r2SCAN+rVV10 predicts that the band of the Si-O stretch of O bonded to Hf and Si (mixed with the bend of OH bonded to Hf and Si; motion of the slab's own bonds; the lower in wavenumber of 2 such; one mode per cell) at the reacting site before the step O-H* + (O)2HfCl2* → (O)3HfCl* + HCl (earlier: HfCl4 binds at O-H and loses Cl as HCl, then the grafted group loses Cl as HCl to another O-H) on amorphous SiO2 with 4.1 OH per nm² (1.5 nm² cell) (remark: one small patch, and a learned potential made the glass) has an average interatomic distance in the bonds that stretch of 1.604 Å, a Cartesian force constant of the bonded pair projected onto the bond axis of 26.7 eV/Å² and a contribution of the assigned motion to the band of 31 %.
r2SCAN+rVV10 gives the band of the antisymmetric Si-Cl stretch of Cl bonded to Si (2 modes per cell) at the reacting site after the step SiHCl3(g) → SiCl3* + H* (at two bonded surface atoms (bare Si and bare Si)) on (110)-oriented silicon with hydrogen surface termination outside the reaction site (supercell cross-section 1.3 nm²) (remark: the product may have lower forms) an average interatomic distance in the bonds that stretch of 2.050 Å and a Cartesian force constant of the bonded pair projected onto the bond axis of 14.3 eV/Å².